According to DD-r2SCAN, a N_O center in bixbyite In2O3 [Ia-3, No. 206] (net spin 0 μB at charge +5 and 1 μB at charge +4) (remark: it has rearranged away from the named sites; an unsure charge correction; the same atoms are lower as another defect; the host also self-traps holes; such barriers missed their lab check, and real ones can be far lower) has a classical capture barrier from the configuration-coordinate curves (hole capture at charge +4) of 0.18 eV and a Marcus capture barrier (hole capture at charge +4) of 0.17 eV.
According to PBE0-D3(BJ)//ωB97X-D3(BJ), the gas-phase pre-insertion complex of WBr5 and SiF2 leading to W(SiBrF2)Br4 (doublet) (remark: not checked against measurements; strong spin-orbit coupling is left out) has an enthalpy at 298 K relative to the separated reactants of -30.3 kJ/mol.
At the r2SCAN ΔSCF on r2SCAN+rVV10 geometries level, a C atom (in C2H6GaO; bonded to 2 H, C and Ga) of the adsorbed product of the step O-GaEt2* + H2O → O-GaEt(OH)* + C2H6 (earlier: GaEt3 binds at O-H and loses Et as C2H6) on hydroxylated (010) surface of β-Ga2O3 with OH densities of 5.8 nm⁻² (terminal) and 5.8 nm⁻² (bridging) (coverage 0.73 per nm²) (remark: not checked against measurements; the product may have lower forms) shows a core-level C 1s binding-energy shift (relative to C bonded to 2 H, C and Ga in gaseous GaEt3) of -0.07 eV, an initial-state part of the C 1s shift (relative to C bonded to 2 H, C and Ga in gaseous GaEt3) of 0.79 eV and a final-state (screening) part of the C 1s shift (relative to C bonded to 2 H, C and Ga in gaseous GaEt3) of -0.86 eV.
According to r2SCAN, the Mg_Si–N_O pair in alpha-quartz SiO2 [P3_221, No. 154] (in its lowest form at each charge) (remark: the supercell may bias an open shell's anisotropy; depends on the cell's size; not checked against measurements) has a lowest principal value of the elastic dipole (positive if it expands the crystal) (charge +1, Fermi level at the valence band top) of -20.4 eV, a middle principal value of the elastic dipole (positive if it expands the crystal) (charge +1, Fermi level at the valence band top) of 5.2 eV and a highest principal value of the elastic dipole (positive if it expands the crystal) (charge +1, Fermi level at the valence band top) of 6.2 eV.
At the r2SCAN+rVV10 level, SF6 adsorbed on hydroxylated m-HfO2(001), 7.6 bridging OH nm⁻² (coverage 0.95 per nm², intact) (remark: not checked against measurements) shows an adsorption energy (negative if bound) of -0.37 eV.
According to DD-PBE0 on HSE06 geometries, the Sc_Ga–Va_Ga pair in GaN (charge 0, spin 3/2, about Cs symmetry, nucleus: Ga with 4 N at 1.93 to 1.95 Å, 1.93 Å from the atom with the most spin, mean of 2 alike) has a quadrupole coupling eQVzz/h of ⁶⁹Ga of 10.6 MHz and a net spin on the atom (in its Voronoi cell) of -0.005 electrons.
At the harmonic transition-state theory on RPBE//rev-vdW-DF2 level, the reaction AlH3(N(CH3)3)* → AlH3* + N(CH3)3* on Ir(111) precovered with 6.8 Cl per nm² (1.03 nm² cell) (remark: only an estimate, as no saddle converged; may be too fast, as any rise to the separated fragments isn't counted) shows a log10 of the reaction probability per collision from the gas (300 °C, if the layer doesn't block it) of 0.0.
According to PBE0-D3(BJ)/SMD//B3LYP-D4, solution-phase oxidation of the Ge-Ge linkage of GeH2(OH)-GeH3 (a molecular cluster representing germanium) by H2O2 together with NH3 in water (3 further explicit waters, etchant at 1 mol/L, its parts already together, one-step oxidation) (remark: this method missed its lab check) has a Gibbs energy of the reactant complex relative to the separated reactants (25 °C) of 16.5 kJ/mol, a Gibbs energy of the transition state relative to the separated reactants (2 Ge-O bonds form, Ge-Ge breaks, O-O breaks and H transfer, 25 °C) of 99.5 kJ/mol and a Gibbs energy of the product complex relative to the separated reactants (25 °C) of -337.8 kJ/mol.
At the r2SCAN level, an O atom (bonded to 2 In and 1 Ga; 2.69 Å from the defect) at interstitial H (charge -1; as H on metal; nearest metals Ga at 1.6 Å, In at 2.0 Å, Zn at 3.0 Å, Ga at 3.1 Å and In at 3.5 Å) in amorphous oxide with a metal composition of In:Ga:Zn = 2:3:1 (remark: such values missed their lab check; a learned potential made the glass; usually not the lowest form at this charge; includes a lasting rearrangement of the glass) shows a quadrupole coupling C_Q of ¹⁷O of 5.50 MHz and a field-gradient asymmetry η of 0.81.
At the BEEF-vdW on rev-vdW-DF2 geometries level, an ordered monolayer of the carboxylic acid C12H24O2 (R-COOH → RCOO* + ½ H2, R = undecyl) on bare (111)-oriented aluminum surface (3.63 molecules per nm², 1 per cell) (remark: this kind of calculation missed its lab check; such changes were mostly too negative; a thicker slab binds a little more weakly) shows a change in work function on coating of -1.29 eV.
At the HISS level, Zn on Hf's site near the interface of amorphous HfO2 on amorphous In3GaZn2O8 (5.4 Å into the amorphous HfO2 from interface 1, at a site bonded to 6 O) (remark: one site in one model; involves a charge at which the stack's own anions bond to each other; the same calculation in HSE06 missed its lab check) shows an effective correlation energy U (charge -1) of -1.00 eV.
According to r2SCAN, a Hg_Ti center in rutile (TiO2) (net spin 1 μB at charge +1 and 0 μB at charge 0) (remark: one charge is never the lowest (negative U); depends on the cell's size; this method missed its lab check) has a transition level above valence band (+1/0) of 0.36 eV and a transition level below conduction band (+1/0) of 1.86 eV.
At the r2SCAN+rVV10 on rescaled r2SCAN geometries level, a Br_i center in Al3Sc [Pm-3m, No. 221] (Br takes a site of Al and pushes that atom out, under 1 bar of Br2, if no compound forms) (remark: not checked against measurements) shows a log10 of the solubility in Br atoms per host atom (100 °C) of -59.5, a log10 of the solubility in Br atoms per host atom (400 °C) of -34.7 and a log10 of the solubility in Br atoms per host atom (800 °C) of -23.1.
According to rev-vdW-DF2, the reaction MoO2Br2(g) + 9/2 N2H4(g) → MoN(s) + Br2(g) + 7 H2(g) + 4 N2(g) + 2 H2O(g) (remark: this method missed its lab check, putting depositions too far uphill) has an electronic reaction energy of -0.58 eV, a reaction free energy with each gas at 1 bar (200 °C) of -7.38 eV, a reaction free energy with each gas at 1 bar (300 °C) of -8.42 eV and a reaction free energy with each gas at 1 bar (400 °C) of -9.49 eV.
According to HSE06 ΔSCF on r2SCAN geometries, the Hf_La–Va_La pair in hexagonal La2O3 (charge -2, on the O site with 4 La at 2.37 to 2.45 Å, atom: Hf with 6 O at 2.05 to 2.26 Å, part of the defect) (remark: such values missed their lab check, which had only other elements; the frozen core may make Hf's shifts 10 to 20% too large) has a core-level Hf 4f binding-energy shift (relative to Hf on La's site at charge +1) of -0.47 eV.
At the ωB97X-D3(BJ) level, VCl4 + AlI3 → VCl3I + AlClI2 (gas-phase ligand exchange) shows a V-I distance (new bond in the first product) of 2.46 Å, a V-I Mayer bond order (new bond in the first product) of 1.32 and a Hirshfeld charge on the V in the first product of 0.28 e.
According to r2SCAN with a full core hole, an O atom (neighbours Ga at 1.88 Å (which has 4 O), In at 2.04 Å (4 O), In at 2.19 Å (4 O); 3.09 Å from the defect) at an O vacancy (charge +2; the missing O was bonded to 1 In, 1 Ga and 1 Zn; nearest metals In at 2.4 Å, Zn at 2.5 Å, Ga at 3.0 Å, Ga at 3.4 Å and Zn at 3.8 Å) in amorphous InGaZnO4 of low density (4.75 g/cm³) (1 eV broadening, energy scale calibrated to ZnO's measured peak) (remark: such values missed their lab check; a learned potential made the glass; includes a lasting rearrangement of the glass) has an onset of the O K-edge absorption (where the cross-section reaches 0.25 Mb) of 531.02 eV, a centroid of the O K-edge absorption (over 528 to 548 eV) of 538.13 eV, a peak energy of the O K-edge absorption (1st of 2 peaks) of 533.9 eV and a peak energy of the O K-edge absorption (2nd of 2 peaks) of 540.7 eV.
At the r2SCAN level, a Re_Si center in Si2CN4 [Aea2, No. 41] (remark: the spin is unsure) shows a unpaired electrons (charge +2) of 1, a unpaired electrons (charge +1) of 2, a unpaired electrons (charge 0) of 1, a unpaired electrons (charge -2) of 1, a unpaired electrons (charge -3) of 0.0 and a local moment on the Re atom (charge +2, in its PAW sphere) of 0.75 μB.
At the PBEsol level, a 2-atom Co cluster on bare monoclinic WO3(001) (lowest form found, unreacted with the surface) (remark: the same calculation in r2SCAN+rVV10 missed its lab check; an atom lies within the surface) shows an energy per atom relative to the bulk metal of 1.44 eV and a binding energy per atom against free atoms (positive if bound) of 4.38 eV.
At the PBEsol on HSE06 geometries level, the C_O–Zn_Al pair in α-Al2O3 [R-3c, No. 167] (charge -1, spin 1, about C1 symmetry, nucleus: Al with 5 O at 1.86 to 1.99 Å and 1 C at 1.94 Å, 1.94 Å from the atom with the most spin) shows a quadrupole coupling eQVzz/h of ²⁷Al of -9.25 MHz and a net spin on the atom (in its Voronoi cell) of 0.053 electrons.
According to r2SCAN, an O atom (bonded to 1 Ga and 2 Zn; 3.34 Å from the defect) at an O vacancy holding one H (charge -1; as H on metal; the missing O was bonded to 3 Ga; nearest metals Ga at 1.7 Å, Ga at 1.8 Å, Ga at 2.2 Å, Zn at 2.9 Å and Ga at 3.1 Å) in a-Ga-Zn-O (cation ratio Ga:Zn = 2:1) (remark: such values missed their lab check; a learned potential made the glass; metals trap two of the electrons) has a quadrupole coupling C_Q of ¹⁷O of 5.53 MHz and a field-gradient asymmetry η of 0.56.
According to r2SCAN+rVV10 on rev-vdW-DF2 geometries, an ordered monolayer of the phosphonic acid C18H39O3P (R-PO(OH)2 → RPO3* + H2, R = octadecyl) on bare (111)-oriented nickel surface (3.85 molecules per nm², 1 per cell) (remark: not checked against measurements) has a reaction energy per molecule (from the uncoated surface and the gas, negative if favourable) of -2.30 eV and a work function of the uncoated surface of 5.01 eV.
According to optB86b-vdW, a parallel bilayer of H-WTe2 on SnS2 in AbC BcB stacking (sites lettered from the bottom, anions in capitals, strained to a common lattice) (remark: not checked against measurements; rough, as the gap is nearly or fully closed; sensitive to the choice of valence shells) has an energy relative to AbC AbA stacking of -10.52 meV per unit cell and an interlayer spacing between the facing atomic planes of 3.142 Å.
At the r2SCAN level, an ordered alloy formed by replacing 1 out of every 8 Ga atoms with Sn in GaAs [F-43m, No. 216] (neutral Ga7SnAs8 cell of symmetry F-43m, in tension along [111], other stresses relaxed) shows a shortest Ga-As distance (among the unstrained crystal's neighbours, at the highest stress) of 2.47 Å, a longest Ga-As distance (among the unstrained crystal's neighbours, at the highest stress) of 2.95 Å, a shortest Sn-As distance (among the unstrained crystal's neighbours, at the highest stress) of 2.65 Å and a longest Sn-As distance (among the unstrained crystal's neighbours, at the highest stress) of 2.94 Å.
According to harmonic transition-state theory on RPBE//rev-vdW-DF2, CH3C(O)CHC(CH2)O(ads) → CH2C(O)CHC(CH2)O(ads) + H(ads) on the Rh(100) surface has a log10 of the forward rate constant in s⁻¹ (200 °C) of 10.1, a log10 of the forward rate constant in s⁻¹ (300 °C) of 10.6, a log10 of the forward rate constant in s⁻¹ (400 °C) of 10.9 and a log10 of the backward rate constant in s⁻¹ (300 °C, per site at unit coverages) of 7.1.
At the PBEsol level, the band of the antisymmetric Si-C stretch of CH3 bonded to Si (mixed with the rock of CH3 bonded to Si; 2 modes per cell) at the reacting site after the step SiMe3(NMe2) → SiMe3* + NMe2* on pristine m-ZrO2(-111) surface (1.3 nm² cell) (remark: not checked against measurements; the product may have lower forms; rough, from few k-points) shows an infrared intensity (per cell, summed over both in-plane directions) of 3.8 km/mol.
At the DD-PBE0 on HSE06 geometries level, interstitial vanadium in zinc-blende Si0.5Ge0.5 (an ordered alloy, charge 0, spin 1/2, about C3v symmetry, nucleus: Si with 4 Ge at 2.39 to 2.48 Å and 1 V at 2.43 Å, 2.43 Å from the atom with the most spin, mean of 3 alike) (remark: the ground state is unsure; the isotropic part lacks core polarization) shows an isotropic ²⁹Si hyperfine coupling a of 38.2 MHz and an axial ²⁹Si hyperfine coupling b (A∥ = a + 2b) of 0.79 MHz.
According to LAK on r2SCAN geometries, an O atom (bonded to 2 Ga; 2.85 Å from the defect) at an O vacancy holding one H (charge -1; as H on metal; the missing O was bonded to 3 Ga; nearest metals Ga at 1.8 Å, Ga at 1.8 Å, Ga at 2.0 Å, Ga at 3.3 Å and Ga at 3.6 Å) in a-In-Ga-O (cation ratio In:Ga = 1:5) (remark: such values missed their lab check; a learned potential made the glass; metals trap two of the electrons, and in HSE06 such forms are almost never as stable as charge +1) has a quadrupole coupling C_Q of ¹⁷O of -6.54 MHz.
At the r2SCAN level, P_Si at the coincidence interface of Pnma NiSi(010) and WC-type TaN(0001) terminated by Ta (one solute atom per 1.42 nm², matched at 5:19 surface cells, rotated by 7.4°, TaN strained by 3.5% and -3%) (remark: not checked against measurements; an idealized interface, with no sites tried inside the TaN) shows a segregation energy from a substitutional site in bulk NiSi (negative if bound) (most stable site) of -0.41 eV.
According to HSE06 on r2SCAN geometries, an In atom (bonded to 6 O; 3.84 Å from the defect) at an O vacancy (charge +2; the missing O was bonded to 2 In and 2 Zn; nearest metals Zn at 2.3 Å, In at 2.4 Å, In at 2.4 Å, Zn at 2.7 Å and In at 3.8 Å) in amorphous In-Zn oxide (In:Zn = 5:1) (remark: such values missed their lab check, which had only other elements; a learned potential made the glass) has a quadrupole coupling C_Q of ¹¹⁵In of 188 MHz.
According to r2SCAN with HSE06 band edges, a Pt_Zn center in ordered ZnSe0.25S0.75 [P-43m, No. 215] (an ordered alloy, with the pure elements as reservoirs) (remark: not checked against measurements) has a formation energy with Fermi level in mid gap of 3.09 eV and a most stable charge with Fermi level in mid gap of 0.00 e.
According to rev-vdW-DF2, an adsorbed Ga monomer on ML 1T-ZrS2 (remark: the same calculation in r2SCAN+rVV10 missed its lab check on metal adatoms) has an adsorption energy from the free atom (negative if bound) of -2.591 eV.